Computed values

| Crystal | Space group | Case | Method | d_min(Pd–Pd) [Å] | Shortest Pd–Cu distance [Å] | Shortest Pd–Al distance [Å] | d_min(Cu–Cu) [Å] | Shortest Cu–Al distance [Å] | d_min(Al–Al) [Å] |
|---|---|---|---|---|---|---|---|---|---|
| CuAl₂ | I4/mcm | random substitution of copper by palladium, 11.9 per 100 lattice sites, or 36% of the Cu sites | PBEsol | 2.54 | 2.39 | 2.54 | 2.32 | 2.52 | 2.69 |